DFT results

We ran DFT-PBEsol on tetragonal SbTeU (I4/mmm, tetragonal) and found that its density is 10.19 g/cm³, its mean distance to the nearest neighbour is 3.104 Å, its lattice constant a is 4.266 Å, its lattice constant c is 17.46 Å and its mean distance from the Sb site to its 8 nearest neighbours is 3.088 Å.
When trigonal As4GeSTe6 (P-3m1, trigonal) is calculated with r2SCAN+rVV10, the volume is 26.8 Å³ per atom.
We ran DFT-PBEsol on orthorhombic Mn2Fe3Ga3 intermetallic (Pmmm, orthorhombic) and found that its calculated band gap is 0.00 eV.
We ran DFT (r2SCAN) on TiAuAg (I4mm) (on the lattice of ScAuAg) and found that its net magnetic moment is 0.23 μB per atom.